{"formula": "Nb5Te", "sg": "No. 12", "case": "selenium-for-tellurium substitution, 1-in-4 replacement", "xc": "DFT (PBEsol)", "substitution energy [eV]": -0.23}
{"formula": "Hf2IrAl3", "sg": "P63/mmc", "case": "neutral Al-on-Ir antisite, 36-atom cell, from the pure elements", "xc": "r2SCAN+rVV10", "remark": "doubtful: it includes the strain energy of another functional's geometry", "formation energy [eV]": 1.65}
{"formula": "AgCoF4 (010)", "sg": "No. 65", "case": "3.6 Å slab", "xc": "r2SCAN+rVV10", "remark": "not the ground state", "largest spin moment on one atom [μB]": 3.166}
{"formula": "Ni3Ge", "sg": "No. 139", "xc": "WC", "density of states within about 0.2 eV of the Fermi level [states/eV per atom]": 0.670, "mean Fermi velocity [10⁵ m/s]": 3.625}
{"formula": "Sc3GaN4 (010)", "sg": "No. 12", "case": "6.2 Å slab", "xc": "hybrid DFT (HSE06)", "computed band gap [eV]": 2.55}
{"formula": "Cr5S8", "sg": "C2/m", "case": "Se substituting for S (site 2 of 3), 1 in 16", "xc": "r2SCAN+rVV10", "remark": "not the ground state; doubtful: it includes the strain energy of another functional's geometry", "substitution energy [eV]": 0.43}
{"formula": "Hf8C3As2N3", "sg": "P-3m1", "xc": "PET-MAD-S 1.6 (machine-learned potential)", "formation energy [eV per atom]": -1.41}
{"formula": "YbNi2P2 (100)", "sg": "No. 139", "case": "7.7 Å slab", "xc": "r2SCAN+rVV10", "surface energy [J/m²]": 1.83}
{"formula": "Co2Ni8Zn (100)", "sg": "No. 12", "case": "6.1 Å slab", "xc": "PBEsol+SOC", "net magnetic moment [μB per atom]": 0.78}
{"formula": "VSn2Se6", "sg": "No. 148", "xc": "r2SCAN+D3(BJ)", "volume [Å³ per atom]": 24.2}
{"formula": "NbVP", "sg": "P31m", "case": "Mo substituting for V, 1 in 9", "xc": "DFT (r2SCAN)", "lattice constant a [Å]": 6.598, "lattice constant c [Å]": 3.343, "mean distance from the doped site to its 12 nearest neighbours [Å]": 2.742, "change in volume per atom [%]": 0.779}
{"formula": "Cs2TlRuF6", "sg": "No. 225", "xc": "r2SCAN+D3(BJ)-ATM", "remark": "doubtful: the run may have ended in a false, metastable or unconverged electronic or spin state", "density of states within about 0.2 eV of the Fermi level [states/eV per atom]": 0.830, "spin polarisation near the Fermi level [%]": -100}
{"formula": "IrCo7Ni2 (110)", "sg": "No. 12", "case": "9.8 Å slab", "xc": "DFT (PBEsol)", "density of states within about 0.2 eV of the Fermi level [states/eV per atom]": 1.276, "spin polarisation near the Fermi level [%]": -62.32, "largest spin moment on one atom [μB]": 1.932}
{"formula": "RuPt6Pd", "sg": "No. 123", "case": "neutral palladium monovacancy, 32 atoms per supercell", "xc": "hybrid DFT (HSE06)", "density of states within about 0.4 eV of the Fermi level [states/eV per atom]": 0.970}
{"formula": "HfTaS2Se2", "sg": "No. 8", "xc": "r2SCAN+D3(BJ)", "density of states within about 0.2 eV of the Fermi level [states/eV per atom]": 0.347}
{"formula": "In5AlSb6", "sg": "No. 156", "case": "neutral interstitial lithium atom, 36 atoms per supercell", "xc": "DFT (PBEsol)", "remark": "doubtful", "net spin moment of the cell [μB]": 0.106, "largest spin moment on one atom [μB]": 0.010}
{"formula": "CmCd3O4", "sg": "No. 221", "xc": "WC", "remark": "doubtful", "density of states within about 0.4 eV of the Fermi level [states/eV per atom]": 0.361, "spin polarisation near the Fermi level [%]": -68.51}
{"formula": "Tl2Au4S3", "sg": "Pmmn", "measured": "Tl2Au4S3 (phase not stated): band gap = 1.63 eV (direct)", "xc": "GW (G₀W₀@r2SCAN)", "computed widest gap near the Fermi level [eV]": 1.469, "computed gap between filled and empty levels [eV]": 1.469}
{"formula": "MnGaAl", "sg": "No. 131", "case": "neutral manganese monovacancy, 24-atom cell, chemical potentials of the pure elements", "xc": "PET-OMat-S (machine-learned potential)", "formation energy [eV]": 1.31}
{"formula": "MgNi4Al8", "sg": "No. 12", "case": "neutral magnesium-on-nickel antisite, 26 atoms per supercell", "xc": "DFT (PBEsol)", "density of states within about 0.4 eV of the Fermi level [states/eV per atom]": 0.306}
{"formula": "Cd5STe4", "sg": "R3m", "case": "(11-20) surface, 9.0 Å film", "xc": "DFT (LDA)", "electron affinity [eV]": 4.21}
{"formula": "Pt5Te", "sg": "No. 12", "xc": "DFT (PBEsol)", "mean distance from Pt to its 12 nearest neighbours [Å]": 2.834}
{"formula": "YAu3 (001)", "sg": "No. 59", "case": "10.2 Å slab", "xc": "DFT (PBEsol)", "mean distance to the nearest neighbour [Å]": 2.859, "distance between the film's outermost nuclei [Å]": 8.114, "shortest distance between two atoms [Å]": 2.802}
{"formula": "La3Zn2Ga", "sg": "No. 123", "case": "lithium-for-zinc substitution, 1-in-8 replacement", "xc": "DFT (PBEsol)", "remark": "doubtful", "substitution energy [eV]": 0.63}